{"compound": "rock-salt HfN Σ17 (223)[1-10] symmetric tilt grain boundary", "method": "r²SCAN", "remark": "a lower structure may exist; may depend on the cell's size", "maximum interstitial hole radius (hole center to nearest nucleus) [angstrom]": 2.29}